According to MACE-MPA-0 (machine-learned potential), AlAsGaP (I$\bar{4}$m2) (remark: doubtful: the cell and its end members may not have kept one structure) has an energy of mixing ΔE$_{mix}$ (reference states: Al$_2$PAs and Ga$_2$PAs, both in space group P4/mmm) of 9.056 meV per atom.